Compound	System	Theory	Remark	Result
H interstitial in 4:1:1 (In:Sn:Zn) amorphous In-Sn-Zn oxide	150-atom sample no. 5	HSE06 + transition-state theory with r²SCAN prefactors	a learned potential made the glass; the activation energy is too high, to judge by measurements on In-Ga-Zn oxides	activation energy of the defect's diffusivity (charge +1, 100 to 400 °C) 1.22 eV; log10 of the diffusivity's Arrhenius prefactor in cm²/s (charge +1, 100 to 400 °C) -1.3
interstitial H in amorphous In-Hf-Zn oxide (In:Hf:Zn = 3:1:2)	mean over samples	DD-PBE0 + transition-state theory with r²SCAN prefactors	a learned potential made the glass; the activation energy is too high, to judge by measurements on In-Ga-Zn oxides	activation energy of the defect's diffusivity (charge +1, 100 to 400 °C) 1.27 eV